According to HSE06@PBE, monoclinic indium(II) selenide (under biaxial strain of +1.5% in the (010) plane) has a calculated band gap Eg of 1.0 eV. Experiment gives unstrained InSe (hexagonal) a band gap of 1.32 eV (30 K).

At the HSE06@PBE level, YSb2BN4 (space group Cm) (at 6 GPa) shows a calculated min. direct gap of 1.145 eV.

According to PBEsol, a nanosheet of Mn2SbPSe6 (remark: not the ground state) has a lattice parameter a of 6.390 Å, an average distance from each atom to its closest neighbor of 2.413 Å and a distance between the outermost atomic planes of 3.554 Å.

At the PET-MAD-S 1.6 (machine-learned potential) level, monoclinic Ga6PAs2Sb3 (space group Pm) (remark: without LO-TO splitting) shows a top zone-centre optical mode of 334 cm^-1.